DFT results

According to r²SCAN, Sr5Zn2Sn [I4/mcm] has a formation enthalpy of -0.4 eV per atom.
According to r2SCAN+rVV10, Ta₂NbSe₆ [C2/m, no. 12] has a volume-normalised absorption cross-section of a small spherical particle in water over 400–700 nm of 19 μm²/μm³ and a volume-normalised absorption cross-section of a small spherical particle in water over 700–1350 nm of 5.9 μm²/μm³.
At the r²SCAN level, CaLa₂Ni [Cmcm, no. 63] shows a per-atom electron population of the occupied La(5d) states of 2.6, a La 5d-band center vs. E_F (occupied states) of -1.38 eV, a per-atom electron population of the occupied La(4f) states of 0.1, a La 4f-band center vs. E_F (occupied states) of -1.31 eV, a per-atom electron population of the occupied Ni(3d) states of 8.8 and a Ni 3d-band center vs. E_F (occupied states) of -1.91 eV.
According to r²SCAN, Sr₃PtSn₂ [Pnma, no. 62] has a Sr 4d projected DOS at the Fermi level (states/eV per Sr atom) of 0.43, a Pt 5d projected DOS at the Fermi level (states/eV per Pt atom) of 0.50, a Sn 5s projected DOS at the Fermi level (states/eV per Sn atom) of 0.013 and a Sn 5p projected DOS at the Fermi level (states/eV per Sn atom) of 1.14.